{"compound": "ferroelectric lithium tantalate", "experiment": "smallest direct gap = 4.9 eV (298 K)", "method": "PBEsol0", "theoretical lowest direct bandgap [eV]": 6.004}
{"compound": "C₈H₉N₃O₂S₂", "space_group": "P-1", "method": "r2SCAN", "theoretical lowest direct bandgap [eV]": 2.855}